At the r²SCAN level, A-La$_{2}$O$_{3}$ ((0001) in-plane biaxial strain of -3%) shows a hole effective mass (harmonic mean over directions) of 1.279 m0.
At the AM05 level, ordered KCl$_{0.5}$Br$_{0.5}$ [R-3m] ((0001) in-plane biaxial strain of +0.5%) shows a hole effective mass (harmonic mean over directions) of 1.835 m0, a strain energy of 0.130 meV/atom and a half-trace of the in-plane stress tensor (compression negative) of 0.117 GPa.
According to GGA-PBE, Zn$_{2}$CaN$_{2}$ [P-3m1] has a hole effective mass (harmonic mean over directions) of 0.240 m0.
At the GGA-PBEsol level, ordered Sn$_{0.5}$Si$_{0.5}$O$_{2}$ [F-43m] (remark: doubtful) shows a hole effective mass (harmonic mean over directions) of 2.511 m0.
At the GGA-PBE level, Ti2Si3C5 [P3m1] (+1% uniaxial strain along [0001], other dimensions held) (remark: doubtful) shows a hole effective mass (harmonic mean over directions) of 0.858 m0.
At the GGA-PBEsol level, HfZr2SiO8 [Pmmm] (at 7.5 GPa) shows a hole effective mass (harmonic mean over directions) of 2.370 m0.
According to AM05, SnAl$_{2}$SrO$_{6}$ [R32] (remark: doubtful) has a hole effective mass (harmonic mean over directions) of 2.203 m0.
At the GFN1-xTB (tight binding) level, ordered Hf$_{0.25}$Ti$_{0.75}$O$_{2}$ [Pm] ((001) in-plane biaxial strain of -2%) (remark: doubtful: it relaxed to a cell whose proportions differ from the given one's by over 8%) shows a hole effective mass (harmonic mean over directions) of 1.991 m0, a strain energy of 1.170 meV/atom and a half-trace of the in-plane stress tensor (compression negative) of -0.180 GPa.
According to LDA, SnZrPb$_{2}$O$_{6}$ [Amm2] ((100) in-plane biaxial strain of -3%, no out-of-plane cell relaxation) (remark: doubtful) has a hole effective mass (harmonic mean over directions) of 0.606 m0.
According to PW91, ScAgF4 [R-3m] (remark: doubtful) has a hole effective mass (harmonic mean over directions) of 5.046 m0.
At the r²SCAN level, TaAlBa$_{2}$O$_{6}$ [P4/mmm] (remark: doubtful) shows a hole effective mass (harmonic mean over directions) of 1.380 m0.
According to r2SCAN+rVV10, a sheet of MoW3S2Se6 (-1% biaxial strain in its plane) has a hole effective mass (harmonic mean over directions) of 0.489 m0, a strain energy of 3.303 meV/atom and an avg. in-plane σ$_{2D}$ (tension > 0) of -1.705 N/m.
According to GGA-PBE, ordered Ga$_{0.5}$Al$_{0.5}$P [P3m1] (+1.5% strain along the [11-20] axis, no transverse cell relaxation) has a hole effective mass (harmonic mean over directions) of 0.305 m0, a strain energy of 2.036 meV/atom and a uniaxial stress σ (positive in tension) of 2.169 GPa.
According to GGA-PBE, Al$_{2}$BiLaO$_{6}$ [I-42m] (remark: doubtful) has a hole effective mass (harmonic mean over directions) of 1.401 m0.
At the GGA-PBEsol level, MoWO6 [P4mm] (+2.4% biaxial strain in the (110) plane, other dimensions held) (remark: doubtful: the cells may differ in a second way, such as a distortion that only some of them made, so their differences needn't come from the stated change) shows a hole effective mass (harmonic mean over directions) of 2.001 m0 and a strain energy of 16.87 meV/atom.
At the LDA level, cubic AlF$_{3}$ ((001) in-plane biaxial strain of +1%) (remark: doubtful) shows a hole effective mass (harmonic mean over directions) of 2.204 m0.
At the LDA level, AlBaSiH [P3m1] ((0001) in-plane biaxial strain of -1%) shows a hole effective mass (harmonic mean over directions) of 0.516 m0, a strain energy of 1.940 meV/atom and a half-trace of the in-plane stress tensor (compression negative) of -1.593 GPa.
According to r²SCAN, ordered Ge$_{0.2}$Si$_{0.8}$C [P3m1] has a hole effective mass (harmonic mean over directions) of 0.547 m0.
At the r2SCAN+D3(BJ) level, SnF$_{2}$Br$_{2}$ [Cmmm] ((010) in-plane biaxial strain of +2.4%) (remark: doubtful) shows a hole effective mass (harmonic mean over directions) of 4.151 m0 and a strain energy of 11.55 meV/atom.
At the GGA-PBEsol level, Ge$_{2}$Bi$_{2}$Se$_{5}$ [Cm] (remark: doubtful: the gap is so narrow that the bands may be inverted) shows a hole effective mass (harmonic mean over directions) of 0.230 m0.
At the GGA-PBEsol level, a 2D sheet of ordered Hf$_{0.5}$Zr$_{0.5}$S$_{2}$ (isotropic in-plane strain of +3%) shows a hole effective mass (harmonic mean over directions) of 0.255 m0, a strain energy of 18.70 meV/atom and an avg. in-plane σ$_{2D}$ (tension > 0) of 2.556 N/m.
According to mBJ, α-LiAlO2 [R-3m] has a hole effective mass (harmonic mean over directions) of 2.121 m0.
At the optB88-vdW level, ordered Sn$_{0.125}$Ge$_{0.875}$Te [Cm] shows a hole effective mass (harmonic mean over directions) of 1.068 m0.
At the GGA-PBEsol level, CO$_{2}$ [C2] ((001) in-plane biaxial strain of -3%) (remark: doubtful) shows a hole effective mass (harmonic mean over directions) of 3.485 m0.
According to r²SCAN, SnSi$_{2}$O$_{6}$ [C222] has a hole effective mass (harmonic mean over directions) of 1.955 m0.
At the GLLB-SC level, Ga$_{2}$B$_{3}$N$_{3}$P$_{2}$ [Cm] (5 GPa) shows a hole effective mass (harmonic mean over directions) of 0.395 m0.
According to PBE+D3(BJ), TlSbO$_{2}$ [P4mm] has a hole effective mass (harmonic mean over directions) of 0.787 m0, an isotropic shear modulus μ (Hill approximation) of 25.26 GPa, a polycrystalline Young's modulus (Hill) of 62.56 GPa, an elastic modulus C$_{11}$ of 99.23 GPa and an elastic modulus C$_{12}$ of 76.80 GPa.
At the GGA-PBE level, ordered Ge$_{0.5}$Si$_{0.5}$O$_{2}$ [C2] (remark: doubtful) shows a hole effective mass (harmonic mean over directions) of 3.485 m0.
At the PBE+D3(BJ) level, ordered MoS$_{1.5}$Se$_{0.5}$ [P2$_{1}$/m] (+1.5% strain applied along the [010] axis) shows a hole effective mass (harmonic mean over directions) of 0.763 m0, a strain energy of 2.312 meV/atom and a uniaxial stress σ (positive in tension) of 2.882 GPa.
At the GGA-PBEsol level, Zn$_{3}$BeSe$_{4}$ [R3m] shows a hole effective mass (harmonic mean over directions) of 0.277 m0.
At the PBEsol+D3(BJ) level, clinocervantite (SbO$_{2}$) (+0.8% strain applied along the [001] axis) (remark: doubtful) shows a hole effective mass (harmonic mean over directions) of 2.506 m0.
At the revPBE level, TaYLi$_{4}$O$_{6}$ [C2] (remark: doubtful) shows a hole effective mass (harmonic mean over directions) of 1.828 m0.